Simulation summary

DFT-r2SCAN predicts that the (404̄1) facet of Ag₆Cd (No. 148) has an electron work function of 4.2 eV. DFT-r2SCAN predicts that the (310) facet of Hf₂Ni (No. 140) (without spin polarization) has an electron work function of 3.8 eV. DFT-r2SCAN predicts that the (011) facet of HfTi₂N₂ (No. 71) has an electron work function of 3.7 eV. DFT-r2SCAN predicts that the (012) facet of Sr₃Mg₇Ga₄ (No. 71) has an electron work function of 3.2 eV. r2SCAN+rVV10 gives the (001) surface of HfWSi (Pnma) an electron work function of 4.4 eV. DFT-r2SCAN gives the (11̄0) facet of Fe₁₃Si₂ (No. 2) an electron work function of 4.1 eV. DFT-r2SCAN predicts that the (311̄) facet of Mg₃Ir₂P₂ (No. 12) has an electron work function of 3.7 eV. DFT-r2SCAN gives the (100) facet of Fe₆SiB₂ (No. 71) an electron work function of 3.9 eV. DFT-r2SCAN gives the (210) facet of Ta₃Al (No. 223) an electron work function of 4.3 eV. DFT-r2SCAN gives the (100) facet of Sc₅O₂ (No. 15) an electron work function of 3.0 eV. DFT-r2SCAN predicts that the (0001) surface of Ho2Pt6B (R-3m) has an electron work function of 4.9 eV. DFT-r2SCAN gives the (130) facet of Nb₂Cr₂C₃ (No. 63) an electron work function of 4.0 eV.